| Compound | Symmetry | Functional | Remark | Heat of formation [eV/atom] | experiment |
|---|---|---|---|---|---|
| rutile-type WO2 | - | DFT-LDA | doubtful: it includes the strain energy of another functional's geometry | -2.3 | WO2 (P21/c): formation enthalpy = -587 kJ/mol |
| BaSn2PAs | #99 | PET-OMAD-S (machine-learned potential) | - | -0.3 | - |